Computed values

MACE-MPA-0 (machine-learned potential) gives LaPdGeP (P4/nmm) a shear modulus (Hill average) of 37.06 GPa, a Young's modulus (Hill average) of 96.37 GPa, an elastic constant C11 of 118.8 GPa, an elastic constant C12 of 61.15 GPa, an elastic constant C13 of 56.01 GPa and an elastic constant C33 of 139.8 GPa.
PET-OMat-S (machine-learned potential) gives YCuSnS₃ (Ama2) a shear modulus (Hill average) of 24.24 GPa, a Young's modulus (Hill average) of 59.71 GPa, a Poisson's ratio (Hill average) of 0.232, a longitudinal speed of sound in a polycrystal of 3.884 km/s, a transverse speed of sound in a polycrystal of 2.295 km/s and an elastic Debye temperature of 269.8 K.
PET-OMat-S (machine-learned potential) predicts that NiRhPt4Al6 (I4/mmm) has a shear modulus (Hill average) of 38.30 GPa, a Young's modulus (Hill average) of 105.3 GPa, an elastic constant C11 of 219.8 GPa, an elastic constant C12 of 110.5 GPa, an elastic constant C13 of 137.6 GPa and an elastic constant C33 of 131.9 GPa.
PET-OMat-S (machine-learned potential) gives ordered In₀.₂Al₀.₈P₀.₄Sb₀.₆ (Cm) a shear modulus (Hill average) of 30.40 GPa, a Young's modulus (Hill average) of 77.10 GPa, a highest zone-centre vibration of the computed cell of 391.7 cm⁻¹, a Poisson's ratio (Hill average) of 0.268, a Vickers hardness (empirical estimate) of 4.591 GPa and a longitudinal speed of sound in a polycrystal of 4.893 km/s.